Computed values

formula & space group & theory & atomic volume [Å^3/atom] \\
\hline
TiSi & F-43m & DFT-r2SCAN & 24.3 \\
Sn4SSe2Te & C2/m & PET-OMAD-S (machine-learned potential) & 26.7 \\